First-principles data

gas-phase reaction BH3(NMe3) → BH3 + NMe3 by a collision-limit estimate on r2SCAN-D4//PBE0-D3(BJ) (remark: not checked against measurements) -> log10 of an upper bound on the high-pressure rate constant in s⁻¹ (200 °C) 0.9, log10 of an upper bound on the high-pressure rate constant in s⁻¹ (300 °C) 3.9, log10 of an upper bound on the high-pressure rate constant in s⁻¹ (400 °C) 6.0
the aqueous cleavage of the In-O bond of In(OH)2(H2O)-OSn(OH)3 (a cluster model of an oxide of In, Ga, Zn or Sn, such as IGZO or ITO) by HF2⁻, 3 further explicit waters, etchant at 1 mol/L, a path on which the metal first binds the new group by PBE0-D3(BJ)/SMD//B3LYP-D4 (remark: this method missed its lab check; in ωB97M-V/SMD it lies below a neighboring minimum, so is no barrier from that side; includes the metal's uptake of water; the metal may hold too few waters; forms with a further bridge, which can be much lower, were left out) -> Gibbs energy of the third transition state relative to the separated reactants (In-O breaks, 25 °C) -61.8 kJ/mol
freestanding (010)-oriented Hf0.5Zr0.5O2 thin film 6 cation layers thick, cut from the ferroelectric orthorhombic Pca2_1 phase, polar axis c, Hf and Zr in alternate planes, 2×1 cell, bare by r2SCAN+rVV10 (remark: not checked against measurements) -> surface energy (mean of both faces) 2.04 J/m2, energy relative to the bulk monoclinic (P21/c) phase 601.1 meV per cation, energy of the crystal that it was cut from relative to the bulk monoclinic (P21/c) phase 38.7 meV per cation, magnitude of the difference between its faces' vacuum levels 0.00 eV
ordered Mg0.75Hg0.25 (R32, rhombohedral), r2SCAN structure by PBEsol + Boltzmann transport with a constant mean free path (remark: not checked against measurements) -> transverse orbital magnetoresistance Δρ/ρ (averaged over three axes, with field times mean free path at 100 T nm) 10 %, transverse orbital magnetoresistance Δρ/ρ (averaged over three axes, with field times mean free path at 1000 T nm) 160 %, longitudinal orbital magnetoresistance Δρ/ρ (averaged over three axes, with field times mean free path at 100 T nm) 5.6 %, longitudinal orbital magnetoresistance Δρ/ρ (averaged over three axes, with field times mean free path at 1000 T nm) 65 %
hydroxylated monoclinic ZrO2(-111), with 4.5 bridging OH per nm², reaction C2H3O2* + H2O → AcOH + OH* at a full inhibitor layer of acetic acid (bound by AcOH + OH* → C2H3O2* + H2O; 4.5 per nm²), 1.33 nm² cell by HSE06-D3(BJ)//r2SCAN+rVV10 (remark: r2SCAN+rVV10 missed its lab check on layers' densities and losses) -> reaction energy (from the separated reactants to the adsorbed products) 0.15 eV, reaction energy (from the separated reactants to the separated products) 1.10 eV, desorption energy of the gaseous product 0.95 eV
alpha-Si3N4 (P31c), Zn on Si's site, on the 6c site with 4 N neighbours at a mean 1.73 Å by DFT (r2SCAN) -> Bader charge of the Zn atom (defect charge 0) 1.23 e, Bader charge of the Zn atom (defect charge -2) 1.19 e
In1 Ru1 Sc2 (P4/mmm, tetragonal), r2SCAN structure by PBEsol + Boltzmann transport with a constant relaxation time (remark: the same calculation in r2SCAN missed its lab check on Hall coefficients for a constant mean free path) -> ordinary weak-field Hall coefficient at 295 K (negative if electron-like) (field along a) 2.79 ×10⁻¹⁰ m³/C, ordinary weak-field Hall coefficient at 295 K (negative if electron-like) (field along c) 5.84 ×10⁻¹⁰ m³/C, ordinary weak-field Hall coefficient at 295 K (negative if electron-like) (averaged over directions) 3.81 ×10⁻¹⁰ m³/C
SiO2(101) (α-cristobalite) with a surface hydroxyl density of 4.9 nm⁻² in the form of single silanols, etch step (*CH2)(*O)2SiF + H(g) → (*O)2SiHF + *CH2• (H• breaking the Si-C back bond, from the Si side; CH2 in place of one of the site's O neighbours), 1.63 nm² cell by r2SCAN+rVV10 -> length of the new Si-H bond in the product 1.45 Å